Calculated properties

amorphous Nb₂O₅ network, reaction Nb-O + NH3 → Nb-NH2 + H-O of one molecule with one Nb-O bond, one 1.86-Å bond, selected as giving a low product energy, whose attacked Nb carries 5 O and whose leaving O carries 2 Nb set at 110° to the bond, before the molecule is present | r2SCAN+rVV10 (remark: a learned potential made the glass) | Bader charge on the attacked Nb atom: 2.80 e | leaving O Bader charge: -1.09 e